Simulation summary

formula  symmetry  case  method  remark  result
substitutional Sc at a lattice site 0.7 Å below the stepped Rh(211) surface  -  -  BEEF-vdW on rescaled rev-vdW-DF2 geometries  the same calculation in rev-vdW-DF2 missed its lab check on pure metals  reaction energy ΔE for host + Sc(s) → Sc-substituted host + Rh(s) -2.72 eV; E_seg (vs. equivalent site 4.5 Å deep, negative when this site is preferred) -0.75 eV
otherwise H-covered Si(110)  -  band of the Si-H stretch of SiH bonded to Ge and two Si (one mode per cell) at the reacting site before the step Br* + H* → HBr(g) (at two bonded surface atoms (Ge-Br and Ge-H)), 1.3 nm² cell  r2SCAN+rVV10  -  ν̃_harm 2162 cm⁻¹; anharmonic frequency (Morse estimate) 2083 cm⁻¹; harmonic vibrational frequency upon H-to-D isotopic substitution 1555 cm⁻¹
amorphous oxide of In and Zn in the atomic ratio 1:3  -  Zn atom (with a share of the trapped electrons; neighbours O at 1.94, 2.02 and 2.04 Å; nearest metal Zn at 2.69 Å; 1.44 Å from the defect) at an O vacancy with one H 3.0 Å away (charge -1; as H on metal; the missing O was bonded to 1 In and 3 Zn; the metals nearest to the vacant site are Zn at 1.4 Å, Zn at 1.5 Å, In at 2.1 Å, Zn at 2.5 Å and Zn at 3.2 Å)  LAK ΔSCF on r2SCAN geometries  not checked against measurements; a learned potential made the glass; it may ionize in a larger cell; metals trap two of the electrons, and in HSE06 such forms are almost never as stable as charge +1; without the cell's charged background, about 0.2 eV higher per unit of positive charge  XPS chemical shift ΔE_b of the Zn 2p level relative to its mean in the defect-free film -0.12 eV
Al(CH3CH(CH2)CH3)2(ads) → Al(CH3CH(CH2)CH3)(ads) + CH3CH(CH2)CH3(ads) on NiAl(100), Al termination  -  -  optB88-vdW//rev-vdW-DF2  this method puts whole depositions too far uphill  ΔE_rxn (species adsorbed separately) -0.87 eV
amorphous Ga2O3  -  H atom (of a hydroxyl; nearest O at 0.988 and 1.63 Å; its O has Ga at 1.96 Å (which has 5 O), Ga at 1.99 Å (5 O)) at interstitial H (charge -1; as a hydroxyl; nearest metals Ga at 2.4 Å, Ga at 2.6 Å, Ga at 2.6 Å, Ga at 2.7 Å and Ga at 2.8 Å)  LAK on r2SCAN geometries  such values missed their lab check, which had only other elements; a learned potential made the glass; metals trap two of the electrons; includes a lasting rearrangement of the glass  C_Q (e²qQ/h) of ²H 0.215 MHz; asymmetry η_Q of the quadrupole coupling tensor 0.04
slab model of the monoclinic ZrO2 (-101) surface (P21/c, free-standing, 8 cation layers)  -  35 Å² surface cell, 3 NH3 added to each of the top and bottom faces  r2SCAN+rVV10  not checked against measurements; sensitive to the arrangement of H  magnitude of the vacuum potential step across the slab 0.00 eV; ΔIP vs. bare film (bulk VBM reference, mean of both surfaces) -2.32 eV
gaseous Rh(cyclo[C(CHCH3)CHCHCHCH])(CO)2  -  -  ωB97M-V//ωB97X-D3(BJ)  -  ground-state multiplicity 2
galena (lead sulfide)  Fm$\bar{3}$m  Er-on-Pb substitution, dopant-favourable growth limit, (Δμ_Er, Δμ_Pb) = (-3.95, 0) eV with respect to the elements  r2SCAN+rVV10 with HSE06 band edges  the guest's 4f shell is frozen; not checked against measurements  charge-state +1 formation energy (E_F at the VB maximum) -0.60 eV; defect formation enthalpy with the Fermi energy at midgap -0.20 eV